First-principles data

Q: What does r2SCAN give for a Ga atom (bonded to 5 O; to 4 O without the defect; 2.44 Å from the defect) at interstitial H (charge -1; as a hydroxyl; nearest metals Ga at 2.4 Å, Zn at 2.6 Å, In at 2.8 Å, Zn at 3.3 Å and Zn at 3.4 Å) in low-density amorphous InGaZnO₄ (4.75 g/cm³) (remark: such values missed their lab check; a learned potential made the glass; metals trap two of the electrons, and in HSE06 such forms are almost never as stable as charge +1; includes a lasting rearrangement of the glass)?
A: The C_Q (e²qQ/h) of ⁷¹Ga is -30.8 MHz and the electric field gradient asymmetry parameter is 0.67.